Q: What does vdW-DF2 give for tungsten phosphide (WP2) (C2/m)?
A: The D(E) averaged from about 0.2 eV below to about 0.2 eV above E_F is 0.281 states/eV per atom.